crystal & space group & case & theory & calculated direct band gap [eV] \\
\hline
HfZr3O8 & P-4m2 & +1% biaxial strain in the (001) plane & GGA-PBEsol & 3.966 \\